Computed values

Formula, Space group, System, Method, Remark, Electron effective mass [m_e]
tetragonal GaBP2, P-4m2, -, AM05, -, 0.25
monoclinic In2GeSiO7, Cm, +3% equibiaxial strain in (001), DFT (PBE), -, 0.27
monoclinic SnSi3O8, C2/m, external pressure of 9 GPa, DFT (PBEsol), -, 0.40
monoclinic Ge3SiO8, C2/m, +2.25% [100] uniaxial strain, DFT (PBEsol), -, 0.29
tetragonal BaCdSbF, P4/nmm, -, PBE+rVV10L, doubtful: the gap is so narrow that the bands may be inverted, 0.19
orthorhombic barium aluminum arsenide Ba3AlAs3, Cmce, sheared by +2.25% between the [010] and [001] axes, DFT (PBE), -, 0.67
rhombohedral zinc gallium aluminum oxide Zn3GaAlO6, R3m, -1.5% [0001] uniaxial strain, DFT (PBEsol), -, 0.23
rhombohedral SnSi4C5, R3m, -, DFT (PBEsol), -, 0.36